Simulation summary

TiLa2CaO6 [P21/c] was studied in r2SCAN shifted to the HSE06 gap, where its principal index of refraction at λ = 589 nm with vibration direction 47° from c equals 2.10, its index of refraction for b-polarized light (589 nm) equals 2.13 and its refractive index at 589 nm in a direction 13° from the a axis equals 2.15.

Within DFT-r2SCAN, Zn3MgBa2Ge4 [P-4m2] is found to have a mean interband ε″ (800–2500 nm) of 12.

Within r2SCAN+rVV10, RbIBr2 [P63/mmc] is found to have an effective mass of conduction electrons within the a–b plane of 2.1 m_e and an effective electron mass in the c direction of 0.44 m_e.

Within DFT-r2SCAN, MgTlF5 [C2/c] is found to have a formation energy from the elements of -2.77 eV per atom.